Computed values

We ran PET-OMat-S (machine-learned potential) on Mn2CoAuSb2 in R3m, no. 160 and found that its lowest zone-center optical phonon frequency (negative if imaginary) is 67.11 cm⁻¹.

We ran PBEsol on TiSi2O6 in C222 (on the lattice of SnSi2O6) and found that its calculated minimum direct energy gap is 4.125 eV.

When ordered In0.75Ga0.25Te in I422, no. 97 (-1.5% biaxial strain parallel to (110)) is calculated with HSEsol, the calculated minimum direct energy gap is 0.411 eV.

When Sn2GeSiO8 in Pm, no. 6 is calculated with PBE+D3(BJ), the m_e* is 0.21 m_0.

We ran PET-OMAD-S (machine-learned potential) on Sc2VN3 in P-3m1, no. 164 (+1.2% uniaxial strain parallel to [11-20]) and found that its V/N is 10.1 A^3/atom.

We ran MACE-MPA-0 (machine-learned potential) on Co2HfV2 in I4/mmm, no. 139 and found that its G_VRH is 35.48 GPa, its polycrystalline Young's modulus (Hill) is 98.29 GPa, its stiffness matrix element C11 is 164.1 GPa, its stiffness matrix element C12 is 132.3 GPa, its stiffness matrix element C13 is 125.4 GPa and its stiffness matrix element C33 is 189.2 GPa.

We ran HSE06@PBE on Sr2ZrSnO6 in I4/m, no. 87 (ε = +1.6% along [001], all other strain components zero) and found that its calculated minimum direct energy gap is 5.873 eV.

When an ultrathin sheet of Nb2CO2 (both in-plane lattice constants changed by +1%) is calculated with PBEsol, the average nearest-neighbor distance is 2.111 Å, the z_max − z_min of the atomic positions is 4.572 Å, the shortest Nb–neighbor distance in the first coordination shell is 2.089 Å and the maximum first-shell bond length around niobium is 2.195 Å.